* In2Ga2AlSb5 in C2, Si substituting for Ga (site 2 of 2), 1 in 6: LDA (remark: doubtful: it includes the strain energy of another functional's geometry) substitution energy 1.38 eV
* HfNb2CN2 in P-3m1, Zr on the Hf site (Zr_Hf), 1 out of 4: PET-OMat-S (machine-learned potential) substitution energy 0.10 eV
* C54 titanium digermanide(001) slab, film thickness 8.8 Å: PBEsol calculated energy gap 0.00 eV; vs measured: bulk TiGe2 (Fddd): band gap 0 eV (metallic, no gap)
* CoAuSi2(100) slab in Pmn21, film thickness 5.3 Å: PBE average nearest-neighbor distance 2.281 Å, slab thickness d between the centres of the outermost atoms 3.720 Å, min. internuclear distance 2.215 Å